Simulation summary

We ran DFT-HSE06 on Ga3N6Sc2Y (No. 164) and found that its calculated band gap is 1.4 eV.